{"compound": "1T-TiS2", "space_group": "P-3m1", "system": "Cr substituting for Ti, 1 in 9", "method": "r²SCAN", "remark": "doubtful: the moment doesn't fit the electron count, so bands are partly filled on this k-mesh", "M_tot per cell [Bohr magnetons]": 2.726, "maximum atom-resolved spin moment [Bohr magnetons]": 2.682}
{"compound": "ordered CdS0.25Se0.75", "space_group": "Amm2", "system": "neutral vacant Cd site (next to 4 Se), 32 atoms/cell", "method": "HSE", "M_tot per cell [Bohr magnetons]": 2}
{"compound": "AgInPtO4", "space_group": "Imma", "system": "Pb substituting for In, 1 in 4", "method": "HSE", "remark": "doubtful", "M_tot per cell [Bohr magnetons]": 1}
{"compound": "scheelite-type YVO4", "system": "Li incorporated on the vanadium sublattice, sublattice concentration 1/8", "method": "r²SCAN", "M_tot per cell [Bohr magnetons]": 4, "maximum atom-resolved spin moment [Bohr magnetons]": 0.777}
{"compound": "Cs2TeCl4Br2", "space_group": "I4/mmm", "system": "neutral Cs vacancy, 36-atom cell", "method": "HSE", "remark": "doubtful", "M_tot per cell [Bohr magnetons]": 1}
{"compound": "NiTi2O5", "space_group": "Cmcm", "system": "neutral vacant O site (next to 1 Ni and 2 Ti), 48 atoms/cell", "method": "GGA-PBEsol", "M_tot per cell [Bohr magnetons]": 10, "maximum atom-resolved spin moment [Bohr magnetons]": 1.440}
{"compound": "K2P2O5F2", "space_group": "C2/c", "system": "neutral vacant K site, 44 atoms/cell", "method": "r2SCAN+rVV10", "M_tot per cell [Bohr magnetons]": 1, "maximum atom-resolved spin moment [Bohr magnetons]": 0.109}
{"compound": "BaMgF4", "space_group": "Cmc2_1", "system": "Cu incorporated on the Mg sublattice, sublattice concentration 1/4", "method": "LDA+U", "M_tot per cell [Bohr magnetons]": 1, "maximum atom-resolved spin moment [Bohr magnetons]": 0.795}